Simulation summary

| formula | symmetry | functional | result |
|---|---|---|---|
| Co2 Ir3 Th1 | P6/mmm | r2SCAN meta-GGA | current polarization (j_↑ − j_↓)/(j_↑ + j_↓) 0.0 %; smallest principal value of the plasma frequency tensor 2.93 eV; maximum plasma frequency over all directions 3.16 eV; ρλ product 15.1 10⁻¹⁶ Ω m²; resistivity–mean free path product along the most favorable axis 14.3 10⁻¹⁶ Ω m²; worst-axis ρλ product 15.6 10⁻¹⁶ Ω m² |
| Ca2AlVO6 | C2/m | r2SCAN, of the electrons alone, at long wavelengths | refractive index (RI) 2.378; birefringence δ 0.011 |
| Ge1 Tc7 | P-6m2 | r2SCAN meta-GGA | formation energy from the elements -0.01 eV/atom |
| ScGa2Al3 | P4/mmm | DFT (PBEsol) | total magnetic moment per atom 0.00 μ_B/atom |